{"formula": "trigonal YGaN₂", "sg": "P3m1", "xc": "PBEsol", "lowest optical phonon at the zone centre (negative if imaginary) [cm⁻¹]": 119.2}
{"formula": "CoPtB", "sg": "Fmmm", "xc": "PET-OMat-S (machine-learned potential)", "remark": "doubtful: it relaxed to a cell whose proportions differ from the given one's by over 8%", "lowest optical phonon at the zone centre (negative if imaginary) [cm⁻¹]": -84.70}
{"formula": "RuPd2Ni3Si3", "sg": "Amm2", "xc": "revPBE", "lowest optical phonon at the zone centre (negative if imaginary) [cm⁻¹]": 95.55}
{"formula": "orthorhombic AlCu", "sg": "Pmmn", "xc": "EAM (force field)", "remark": "doubtful: it relaxed to a cell whose proportions differ from the given one's by over 8%", "lowest optical phonon at the zone centre (negative if imaginary) [cm⁻¹]": 84.68}
{"formula": "trigonal Bi₅AsSe₃Te₃", "sg": "P3m1", "xc": "rVV10", "lowest optical phonon at the zone centre (negative if imaginary) [cm⁻¹]": 17.32}
{"formula": "tetragonal ordered Hg₀.₅Cd₀.₅S", "sg": "P4/mmm", "xc": "PBEsol", "lowest optical phonon at the zone centre (negative if imaginary) [cm⁻¹]": 49.95}
{"formula": "Li3Au", "sg": "Fm-3m", "xc": "PET-MAD-S 1.6 (machine-learned potential)", "lowest optical phonon at the zone centre (negative if imaginary) [cm⁻¹]": 171.2}
{"formula": "rhombohedral ordered AlP₀.₅As₀.₅", "sg": "R3m", "case": "+2.4% biaxial (0001) strain at constant perpendicular cell length", "xc": "PBEsol", "lowest optical phonon at the zone centre (negative if imaginary) [cm⁻¹]": 89.83, "mean electronic relative permittivity": 9.111}
{"formula": "wurtzite zinc monosulfide", "xc": "LDA", "lowest optical phonon at the zone centre (negative if imaginary) [cm⁻¹]": 69.79}
{"formula": "rhombohedral MoSe₂ (molybdenum(IV) selenide)", "sg": "R3m", "case": "keeping the MoS₂ lattice", "xc": "LDA", "lowest optical phonon at the zone centre (negative if imaginary) [cm⁻¹]": 187.8}
{"formula": "Ti2P4S", "sg": "P-6m2", "xc": "PET-MAD-S 1.6 (machine-learned potential)", "lowest optical phonon at the zone centre (negative if imaginary) [cm⁻¹]": -309.0}
{"formula": "orthorhombic LuGaYN₃", "sg": "Imm2", "xc": "PBE", "lowest optical phonon at the zone centre (negative if imaginary) [cm⁻¹]": -192.5, "mean electronic relative permittivity": 9.490, "long-wavelength refractive index (mean over directions)": 3.080}
{"formula": "tetragonal Ba₂PbSnO₆", "sg": "P4/mmm", "xc": "SevenNet-l3i5 (machine-learned potential)", "lowest optical phonon at the zone centre (negative if imaginary) [cm⁻¹]": 70.46}
{"formula": "cubic Co₂AgAl", "sg": "Fm3̄m", "xc": "PET-OMat-S (machine-learned potential)", "lowest optical phonon at the zone centre (negative if imaginary) [cm⁻¹]": 166.6}
{"formula": "rhombohedral MnRuPt₄Al₂", "sg": "R3̄m", "xc": "PET-OMat-S (machine-learned potential)", "lowest optical phonon at the zone centre (negative if imaginary) [cm⁻¹]": 47.25}
{"formula": "tetragonal CuAlTe₂ (copper aluminium ditelluride)", "sg": "I4̄2d", "case": "ε_[110] = -1.2%, uniaxial", "xc": "PBE", "lowest optical phonon at the zone centre (negative if imaginary) [cm⁻¹]": 57.09}
{"formula": "trigonal In₃PAsSb", "sg": "P3m1", "xc": "LDA", "lowest optical phonon at the zone centre (negative if imaginary) [cm⁻¹]": 31.94}
{"formula": "tetragonal Ti₂WN₃", "sg": "I4/mmm", "xc": "PET-OMAD-S (machine-learned potential)", "lowest optical phonon at the zone centre (negative if imaginary) [cm⁻¹]": -54.96}
{"formula": "InGaSbAs", "sg": "R3m", "xc": "PBE", "lowest optical phonon at the zone centre (negative if imaginary) [cm⁻¹]": 42.47}
{"formula": "MgBe2P2", "sg": "P-3m1", "case": "-1.6% uniaxial strain along [11-20]", "xc": "LDA", "lowest optical phonon at the zone centre (negative if imaginary) [cm⁻¹]": 162.3, "mean electronic relative permittivity": 9.706, "long-wavelength refractive index (mean over directions)": 3.115}
{"formula": "tetragonal Sr₂CaTi₂O₇", "sg": "I4mm", "xc": "rigid-ion Morse (force field)", "lowest optical phonon at the zone centre (negative if imaginary) [cm⁻¹]": 93.11}
{"formula": "orthorhombic Mn₃Co₂NiSi₆", "sg": "Cmmm", "xc": "MACE-MPA-0 (machine-learned potential)", "lowest optical phonon at the zone centre (negative if imaginary) [cm⁻¹]": -87.00}
{"formula": "NiAs2", "sg": "C2/c", "case": "+3% uniaxial strain along [001]", "xc": "PBE", "lowest optical phonon at the zone centre (negative if imaginary) [cm⁻¹]": -61.61}
{"formula": "trigonal Al₅InN₆", "sg": "P31m", "xc": "r²SCAN+D3(BJ)-ATM", "lowest optical phonon at the zone centre (negative if imaginary) [cm⁻¹]": 177.4}
{"formula": "tetragonal CsBrF", "sg": "I4/mmm", "xc": "SevenNet-l3i5 (machine-learned potential)", "lowest optical phonon at the zone centre (negative if imaginary) [cm⁻¹]": 36.91}
{"formula": "alpha-cristobalite germanium(IV) oxide", "sg": "P4₁2₁2", "xc": "PBEsol", "lowest optical phonon at the zone centre (negative if imaginary) [cm⁻¹]": 71.40}
{"formula": "hcp Mg", "sg": "P63/mmc", "case": "+3% biaxial strain in the (10-10) plane", "xc": "PBEsol", "lowest optical phonon at the zone centre (negative if imaginary) [cm⁻¹]": 112.8}
{"formula": "rhombohedral V₅C₂N₃", "sg": "R3̄m", "xc": "PET-OMat-S (machine-learned potential)", "lowest optical phonon at the zone centre (negative if imaginary) [cm⁻¹]": 101.0}
{"formula": "rhombohedral Cu₂AsBr", "sg": "R3m", "xc": "LDA", "lowest optical phonon at the zone centre (negative if imaginary) [cm⁻¹]": 57.29}
{"formula": "tetragonal Mg₅LaY₄", "sg": "P4/mmm", "xc": "PET-OMAD-S (machine-learned potential)", "lowest optical phonon at the zone centre (negative if imaginary) [cm⁻¹]": 51.11}
{"formula": "FePt2", "sg": "I4/mmm", "case": "on the lattice of FeNi2", "xc": "EAM (force field)", "lowest optical phonon at the zone centre (negative if imaginary) [cm⁻¹]": 111.0}
{"formula": "orthorhombic Ta₂VN₃", "sg": "Pmn2₁", "xc": "PET-OMat-S (machine-learned potential)", "lowest optical phonon at the zone centre (negative if imaginary) [cm⁻¹]": 127.5}